Formula	Case	Method	Remark	C_Q(¹⁷O) [MHz]
amorphous In-Ga-Zn oxide (In:Ga:Zn = 1:2:1)	O atom (bonded to 2 In, 1 Ga and 1 Zn; 3.20 Å from the defect) at an O vacancy holding one H (charge -1; as H on metal; the missing O was bonded to 2 In and 1 Ga; nearest metals Ga at 1.6 Å, In at 1.9 Å, In at 2.3 Å, In at 3.2 Å and Zn at 3.3 Å)	HSE06 on r2SCAN geometries	such values missed their lab check; a learned potential made the glass; metals trap two of the electrons, and in HSE06 such forms are almost never as stable as charge +1	3.55